Computed values

| Formula | Space group | Method | Remark | m$_e$* [m0] |
|---|---|---|---|---|
| TiNiSi | F-43m | GGA-PBEsol | - | 0.88 |
| LaSiGeTaO$_8$ | I$\bar{4}$m2, tetragonal | GGA-PBEsol | doubtful | 2.00 |